Relaxed structures from a DFT study of an Al vacancy near the interface of Si3N4 on the polar faces of Al0.25Ga0.75N

They can include metastable forms and reference structures, such as a clean host or a free molecule. Learned potentials proposed many of the starting structures, and made any amorphous part.

A periodic cell (Al39Ga110H42N292Si100, net moment 3 μB), relaxed in HSE06:
583
Lattice="11.0371 11.4701 0 -11.9201 11.4701 0 -0.3003 -0.2072 23.7841" pbc="T T T"
H -4.175 10.317 0.018
H 7.296 10.339 0.015
N 0.035 6.633 0.51
N -1.719 12.673 0.472
N 9.758 12.678 0.47
N -0.401 18.107 0.531
N -2.304 4.413 0.675
N -2.742 15.88 0.67
N -5.815 16.491 0.729
N 0.751 3.532 0.821
N 2.133 8.922 0.806
N -0.912 9.683 0.829
N -7.172 11.08 0.765
N 4.309 11.088 0.767
N -4.923 13.45 0.799
N 6.551 13.458 0.799
N -8.078 14.192 0.811
N 3.391 14.191 0.828
N 0.312 14.997 0.833
N 5.647 16.501 0.761
N 1.681 20.376 0.846
N -1.355 21.158 0.827
N -3.175 7.375 0.915
N -6.235 8.045 0.912
N 5.253 8.076 0.85
N -3.614 18.846 0.919
N -4.004 10.422 1.006
N 7.475 10.433 1.002
N -10.28 11.896 0.962
N 1.197 11.895 0.954
N 2.657 17.282 0.959
N 3.11 5.826 1.063
Ga -3.172 13.97 1.24
Ga 8.302 13.973 1.242
Ga 1.773 7.082 1.329
Ga -1.342 7.861 1.333
Al -2.225 10.973 1.32
Al 9.254 10.977 1.317
Ga -1.778 19.334 1.333
Al 0.405 1.686 1.355
Ga 2.581 4.091 1.438
Ga -0.526 4.877 1.386
Ga -3.647 5.577 1.438
Al 4.816 6.298 1.38
Al 0.842 10.198 1.417
Ga -5.38 11.745 1.42
Ga 6.099 11.753 1.422
Ga -8.551 12.37 1.433
Ga 2.923 12.372 1.433
Al -0.035 13.155 1.354
Ga -6.228 14.665 1.384
Ga 5.245 14.667 1.395
Ga -0.965 16.347 1.39
Ga -4.08 17.044 1.437
Ga 1.346 18.526 1.374
Al 0.399 21.667 1.426
Ga -4.493 8.634 1.543
Ga 6.99 8.643 1.535
Ga -7.578 9.333 1.493
Ga 3.905 9.338 1.481
Ga 2.138 15.57 1.455
Al 4.321 17.742 1.452
N 5.159 6.432 3.229
N 1.48 7.349 3.237
N -2.251 10.941 3.236
N 9.227 10.938 3.234
N 0.337 1.741 3.272
N 2.489 3.723 3.308
N -0.528 4.845 3.304
N -1.407 7.849 3.294
N 0.857 10.101 3.328
N -0.085 13.237 3.27
N -3.122 13.986 3.25
N 8.346 13.987 3.253
N -6.252 14.788 3.348
N -0.947 16.321 3.303
N -1.815 19.315 3.292
N 0.419 21.548 3.331
N -3.66 5.55 3.363
N -4.54 8.618 3.45
N 6.965 8.634 3.445
N -7.583 9.316 3.418
N 3.899 9.331 3.41
N -5.391 11.674 3.369
N 6.086 11.681 3.37
N -8.416 12.401 3.38
N 3.052 12.433 3.381
N 5.218 14.795 3.354
N 2.135 15.529 3.402
N -4.066 17.011 3.361
N 4.383 17.8 3.373
N 1.291 18.585 3.37
Ga -0.934 9.65 3.934
Ga -10.233 11.917 3.917
Ga 1.243 11.938 3.92
Ga -1.819 12.714 3.943
Ga 9.642 12.705 3.948
Ga -4.91 13.477 3.927
Ga 6.553 13.488 3.929
Al 2.598 17.303 3.919
Ga -1.373 21.119 3.933
Ga 0.728 3.504 4.004
Ga -2.294 4.286 3.954
Ga -0.095 6.592 4.022
Ga -3.169 7.346 3.982
Al -6.268 8.077 4.015
Al 5.23 8.134 4.032
Al 2.154 8.916 4.027
Ga -4.024 10.435 3.971
Ga 7.46 10.447 3.973
Ga -7.126 11.127 4.039
Ga 4.348 11.159 4.037
Ga -7.966 14.179 4.023
Ga 3.462 14.232 3.989
Ga 0.365 14.998 3.965
Ga -2.698 15.752 3.953
Al -5.789 16.491 3.99
Al 5.642 16.528 3.975
Ga -0.474 18.081 3.992
Ga -3.587 18.815 3.975
Al 1.696 20.325 3.998
N 2.556 17.314 5.847
N -1.385 1.226 5.898
N 0.761 3.54 5.933
N -2.23 4.301 5.902
N -0.043 6.559 5.949
N -3.149 7.362 5.917
N -6.288 8.128 5.894
N 5.194 8.135 5.895
N -9.315 8.852 5.899
N 2.164 8.86 5.905
N -0.944 9.652 5.884
N -4.056 10.455 5.922
N 7.422 10.457 5.923
N -10.226 11.932 5.891
N 1.252 11.935 5.892
N -1.822 12.699 5.894
N -4.931 13.428 5.899
N 6.545 13.429 5.901
N -8.019 14.212 5.942
N 3.453 14.222 5.93
N 0.334 15.017 5.919
N -2.665 15.77 5.902
N -5.808 16.509 5.859
N 5.664 16.513 5.859
N -0.473 18.03 5.942
N -3.585 18.831 5.911
N -1.386 21.122 5.883
N 2.987 5.841 5.99
N -7.108 11.125 5.988
N 4.368 11.13 5.986
Ga -2.718 2.499 6.517
Ga 2.575 4.08 6.512
Al -0.498 4.803 6.54
Ga -3.608 5.559 6.502
Ga -6.707 6.32 6.517
Ga 4.737 6.308 6.498
Al 1.736 7.077 6.495
Ga -1.37 7.877 6.541
Ga -4.507 8.646 6.508
Ga 6.974 8.642 6.509
Al -7.585 9.363 6.527
Al 3.895 9.362 6.535
Ga -10.648 10.147 6.549
Ga -2.268 10.918 6.545
Ga 9.209 10.915 6.549
Al -5.372 11.684 6.534
Al 6.106 11.684 6.535
Ga -3.158 13.97 6.514
Ga -6.252 14.732 6.545
Ga 5.226 14.729 6.535
Ga 2.128 15.523 6.523
Al -0.937 16.273 6.526
Ga -4.048 17.029 6.5
Al 1.279 18.565 6.491
Ga -1.809 19.344 6.534
Ga 0.384 1.735 6.567
Ga 0.83 10.149 6.555
Ga -8.468 12.432 6.572
Ga 3.011 12.436 6.566
Ga -0.057 13.211 6.559
N -0.492 4.791 8.43
N -3.654 5.553 8.436
N 1.706 7.114 8.4
N -7.558 9.327 8.416
N 3.922 9.33 8.421
N -5.384 11.686 8.437
N 6.094 11.687 8.438
N -0.928 16.261 8.42
N -4.09 17.023 8.434
N 1.284 18.565 8.381
N 0.413 1.696 8.533
N -2.723 2.502 8.458
N 2.605 3.989 8.497
N -6.654 6.314 8.475
N 4.841 6.319 8.485
N -1.381 7.913 8.48
N -4.537 8.627 8.451
N 6.947 8.628 8.451
N -10.634 10.189 8.521
N 0.842 10.197 8.524
N -2.269 10.916 8.496
N 9.21 10.914 8.498
N -8.498 12.465 8.53
N 2.981 12.472 8.527
N -0.026 13.173 8.529
N -3.163 13.972 8.455
N -6.288 14.753 8.498
N 5.189 14.754 8.492
N 2.169 15.478 8.483
N -1.816 19.38 8.475
Ga -2.282 4.31 9.035
Ga -0.043 6.607 9.035
Ga -3.169 7.36 9.02
Al -6.258 8.088 9.031
Al 5.223 8.084 9.031
Ga -2.721 15.78 9.03
Ga -0.482 18.073 9.026
Ga -3.608 18.828 9.018
Ga -1.393 1.234 9.113
Ga 0.845 3.513 9.137
Al -5.374 5.032 9.053
Ga 3.02 5.815 9.057
Ga -9.326 8.856 9.11
Ga 2.149 8.859 9.117
Ga -4.053 10.409 9.087
Ga 7.425 10.408 9.088
Ga -7.168 11.131 9.067
Ga 4.309 11.133 9.068
Ga -1.834 12.706 9.11
Ga -4.94 13.469 9.095
Ga 6.538 13.469 9.094
Al -8.027 14.227 9.107
Al 3.455 14.228 9.104
Ga 0.401 14.987 9.132
Al -5.815 16.507 9.053
Ga 2.578 17.285 9.091
Ga -0.921 9.695 9.194
Al -10.204 11.922 9.171
Al 1.274 11.926 9.169
Ga -1.362 21.163 9.192
N -5.353 4.999 10.947
N -3.14 7.379 10.928
N -6.269 8.083 10.918
N 5.211 8.088 10.921
N -5.79 16.467 10.949
N -0.461 18.111 10.949
N -3.579 18.849 10.926
N -2.287 4.311 10.957
N 2.961 5.841 11.026
N -0.025 6.64 10.958
N -4.049 10.409 11.05
N -7.213 11.044 11.007
N 4.264 11.048 11.008
N -8.016 14.23 11.008
N 3.46 14.235 11.003
N -2.725 15.782 10.954
N 2.521 17.311 11.038
N -1.413 1.294 11.055
N 0.815 3.494 11.135
N -9.303 8.805 11.078
N 2.176 8.81 11.084
N 7.429 10.41 11.051
N -10.234 11.92 11.095
N 1.244 11.923 11.092
N -1.853 12.764 11.053
N -4.881 13.448 11.064
N 6.594 13.45 11.064
N 0.378 14.967 11.128
N -0.924 9.754 11.213
N -1.365 21.223 11.211
Ga -0.513 4.863 11.529
Ga 4.776 6.269 11.549
Ga -0.953 16.335 11.526
Al -2.695 2.578 11.58
Ga -3.62 5.618 11.585
Ga -6.698 6.27 11.559
Ga -1.384 7.899 11.606
Ga -4.498 8.594 11.566
Ga 6.981 8.594 11.566
Al -7.554 9.262 11.602
Al 3.925 9.264 11.603
Ga -5.455 11.636 11.593
Ga 6.022 11.636 11.594
Al -0.09 13.179 11.647
Al -3.134 14.048 11.578
Ga -6.251 14.698 11.63
Ga 5.226 14.698 11.63
Ga -4.061 17.088 11.583
Ga -1.825 19.368 11.603
Al 0.351 1.707 11.651
Al 1.669 7.069 11.671
Ga -8.443 12.435 11.707
Ga 3.033 12.436 11.706
Al 1.225 18.541 11.676
Ga 2.603 4.061 11.774
Ga -2.349 11.027 11.755
Ga 9.129 11.026 11.756
Ga 2.161 15.527 11.782
Ga -10.538 10.116 11.866
Ga 0.941 10.117 11.868
H 0.23 1.5 13.228
H -0.208 12.98 13.226
H -8.2 12.589 13.291
H 3.271 12.595 13.289
N -2.538 2.944 13.386
N -5.824 11.49 13.425
N 5.653 11.493 13.427
N -2.977 14.415 13.384
N -0.686 5.198 13.457
N -3.405 5.765 13.499
N -6.472 6.101 13.456
N 5.006 6.101 13.451
N 1.386 7.155 13.547
N -1.495 7.811 13.498
N -4.505 8.273 13.453
N 6.975 8.274 13.453
N -1.125 16.668 13.453
N -3.844 17.236 13.498
N 0.945 18.625 13.548
N -1.935 19.281 13.496
N -7.427 8.685 13.555
N 4.052 8.686 13.556
N 2.947 4.277 13.656
N -6.35 14.607 13.733
N 5.129 14.608 13.733
N 2.507 15.747 13.658
N -9.909 9.83 13.814
N 1.57 9.832 13.816
N -2.9 11.474 13.808
N 8.577 11.474 13.81
H -0.021 4.534 13.879
Si -2.328 4.564 13.932
H -7.22 9.618 13.944
H 4.259 9.617 13.948
H -5.38 14.862 13.949
H 6.099 14.862 13.947
Si -2.768 16.034 13.93
H -0.46 16.004 13.876
Si -3.089 7.407 14.008
Si -5.996 7.611 14.042
Si 5.483 7.61 14.039
Si -3.53 18.878 14.007
Si -0.22 6.839 14.113
Si -0.662 18.309 14.113
Si -7.374 16.121 14.211
Si 4.106 16.12 14.216
H 0.448 2.649 14.304
Si 2.377 8.345 14.312
H 0.009 14.12 14.303
Si 1.936 19.815 14.313
H -2.162 10.982 14.359
H 9.316 10.982 14.361
Si -4.524 11.194 14.488
Si 6.954 11.194 14.49
Si -6.314 12.821 14.451
Si 5.166 12.823 14.455
Si -3.079 13.196 14.567
Si 8.399 13.196 14.569
N 0.554 3.388 15.009
N 0.113 14.859 15.007
Si 2.173 3.906 15.121
Si -10.582 10.604 15.109
Si 0.897 10.605 15.111
N -4.659 12.859 15.15
Si 1.732 15.375 15.124
N 6.82 12.86 15.153
N -10.393 12.276 15.378
N 1.085 12.277 15.381
N -0.805 10.654 15.532
N -1.247 22.124 15.531
N -2.276 4.316 15.599
N -2.715 15.787 15.597
N -3.021 7.853 15.715
N -8.553 14.215 15.705
N 2.927 14.215 15.708
N -3.461 19.325 15.714
N -1.378 1.839 15.768
N -5.796 7.655 15.753
N 5.684 7.655 15.751
N -4.894 10.18 15.786
N 6.585 10.181 15.789
N -7.261 11.945 15.768
N 4.218 11.947 15.771
N -1.82 13.309 15.767
N -0.391 6.79 15.866
N -7.223 16.308 15.944
N 4.256 16.308 15.947
N -0.832 18.26 15.865
Si -0.862 3.46 16.025
N -8.676 8.048 16.005
N 2.803 8.049 16.005
Si -1.302 14.93 16.023
Si -0.096 0.811 16.133
Si -0.538 12.28 16.135
Si -8.896 12.653 16.14
Si 2.582 12.654 16.144
H -2.436 5.108 16.205
H -2.877 16.577 16.204
N 1.942 5.254 16.251
Si -4.45 8.59 16.288
Si 7.029 8.591 16.288
N 1.5 16.725 16.251
Si -1.677 7.583 16.747
Si -7.111 7.933 16.745
Si 4.368 7.934 16.743
N -10.198 10.024 16.747
N 1.281 10.025 16.75
Si -2.118 19.055 16.746
Si -6.213 10.868 16.773
Si 5.266 10.87 16.776
Si -7.39 14.818 16.837
Si 4.089 14.819 16.842
H -5.511 13.528 16.918
H 5.969 13.53 16.925
Si 0.487 5.753 17.003
Si 0.046 17.223 17.003
Si 3.435 5.398 17.052
Si 2.993 16.869 17.054
Si -0.81 21.672 17.149
Si -0.369 10.201 17.15
Si -8.973 9.164 17.443
Si 2.507 9.164 17.444
N -7.241 9.579 17.375
N 4.239 9.579 17.376
N -0.413 4.217 17.467
N -0.853 15.686 17.465
N -6.236 13.832 17.574
N 5.244 13.835 17.58
H -4.669 6.052 17.693
H -5.111 17.527 17.693
N -1.183 8.916 17.787
N -9.333 12.83 17.784
N 2.146 12.832 17.789
N -1.624 20.387 17.787
N -0.146 0.317 17.858
N -2.078 6.433 17.942
N 4.049 6.707 17.948
N -0.588 11.786 17.86
N -2.519 17.905 17.941
N -4.402 8.772 18.003
N 7.077 8.773 18.004
N -5.078 11.593 18.027
N 6.398 11.596 18.032
N 3.606 18.177 17.95
N 3.494 4.01 18.058
N 3.051 15.482 18.06
H -9.896 12.096 18.184
H 1.582 12.099 18.189
N 0.602 6.749 18.437
N 0.16 18.219 18.438
H -3.168 13.615 18.511
H 8.302 13.618 18.524
Si -3.549 5.997 18.648
Si -3.99 17.468 18.646
Si -4.114 10.364 18.727
Si 7.364 10.365 18.728
Si -9.249 14.204 18.79
Si 2.23 14.206 18.795
Si -1.418 3.895 18.905
Si -1.857 15.364 18.901
N -1.829 2.214 18.977
Si -6.019 12.751 19.001
Si 5.46 12.756 19.008
N -2.269 13.683 18.978
N -3.123 4.435 19.201
Si -0.911 6.518 19.226
N -9.372 8.848 19.181
N 2.109 8.849 19.183
N -3.564 15.902 19.187
Si -1.353 17.987 19.225
Si -1.117 0.688 19.273
Si -1.557 12.157 19.275
N -2.505 10.676 19.352
N 8.973 10.676 19.351
Si -1.373 9.301 19.486
Si -1.815 20.771 19.485
Si -4.981 8.129 19.564
Si 6.5 8.128 19.566
Si 4.273 6.283 19.665
Si 3.828 17.753 19.669
N 1.301 3.034 19.82
Si 1.602 7.269 19.781
N -6.942 11.406 19.803
N 4.537 11.41 19.81
N 0.858 14.505 19.825
Si 1.159 18.739 19.784
N -0.545 4.983 19.931
N -0.99 16.452 19.93
N -8.108 13.765 19.972
N 3.372 13.77 19.977
N -6.494 16.379 20.018
N 4.979 16.381 20.026
N 2.563 5.865 20.123
N -3.985 6.865 20.097
N -6.587 7.93 20.117
N 4.893 7.928 20.118
N 2.119 17.335 20.125
N -4.423 18.334 20.097
N -1.585 7.778 20.168
N -4.84 9.757 20.167
N 6.638 9.756 20.168
N -5.525 13.955 20.213
N 5.953 13.96 20.224
N -2.025 19.248 20.168
Si -4.377 4.06 20.292
Si -4.812 15.521 20.279
N -0.027 9.892 20.436
Si -9.762 10.065 20.419
Si 1.718 10.067 20.42
N -9.783 11.791 20.354
N 1.696 11.793 20.358
N -0.47 21.363 20.436
Si 1.129 4.663 20.46
Si 0.683 16.133 20.467
Si -6.696 9.743 20.647
Si 4.783 9.746 20.649
Si -8.15 12.202 20.645
Si -7.026 14.84 20.595
Si 4.451 14.843 20.611
Si 3.329 12.208 20.651
Si 1.128 1.602 20.899
Si 0.686 13.074 20.904
N -0.49 0.939 20.995
H -0.384 10.705 20.951
N -0.931 12.406 20.997
H -0.827 22.175 20.952
Si -2.793 7.377 21.314
H 0.15 8.225 21.343
Si -3.23 18.846 21.316
H -0.294 19.695 21.346
N 0.693 7.363 21.392
N 0.253 18.836 21.397
N -8.339 9.892 21.514
N 3.14 9.893 21.518
Si -4.218 10.092 21.764
Si 7.262 10.092 21.765
N -4.136 4.325 22.032
N -3.545 11.746 22.02
N 7.934 11.747 22.018
N -4.563 15.786 22.015
N 0.778 4.832 22.178
N -1.941 6.027 22.201
N -3.283 8.742 22.174
N 8.197 8.742 22.174
N -5.948 10.15 22.25
N 0.33 16.302 22.181
N -2.376 17.501 22.21
N 5.531 10.152 22.252
H -4.349 12.293 22.341
H 7.128 12.296 22.334
N -7.85 12.41 22.322
N 3.626 12.417 22.328
N -7.413 15.118 22.251
N 4.063 15.119 22.266
Si -1.668 1.256 22.373
N 1.667 2.299 22.387
N -1.374 3.037 22.375
H -6.016 6.144 22.391
H 5.471 6.134 22.375
Si -2.107 12.724 22.374
N 1.226 13.77 22.392
N -1.808 14.504 22.379
Si -0.178 6.238 22.475
Si -0.61 17.712 22.491
Si -2.527 4.406 22.684
Si -2.957 15.874 22.68
Si -7.427 10.829 22.799
Si 4.053 10.836 22.801
Si -6.142 16.212 22.763
Si 5.318 16.224 22.79
Si 0.364 3.35 22.884
Si -8.495 13.882 22.878
Si 2.978 13.888 22.892
Si -0.072 14.822 22.893
H 4.997 7.983 23.621
H 1.911 8.738 23.571
H -1.261 9.458 23.591
H 1.448 20.157 23.61
H -1.701 20.933 23.589
H -3.53 7.333 23.69
H -6.504 7.889 23.677
H -3.967 18.8 23.693
